First-principles data

zinc-blende BP (F-43m); GLLB-SC; me*: 0.32 m_0; vs experiment: electron mass = 0.67 m_e (zincblende, 300 K)
AgAl6CoCu2 (P3m1); WC; N(E) within ~0.2 eV of EF: 0.204 states/eV per atom
Au6Si (R-3m); r2SCAN+rVV10; N(E) within ~0.2 eV of EF: 0.269 states/eV per atom
Sr2Ca4SeTe5 (C2/m), -1% uniaxial strain along [010]; HSE06; calculated smallest valence-to-conduction band gap at the same k-point: 3.070 eV; hole effective mass mh* harmonically averaged over directions: 0.353 m_0; strain-induced change in total energy: 0.615 meV atom⁻¹; σ (uniaxial, tension positive): -0.564 GPa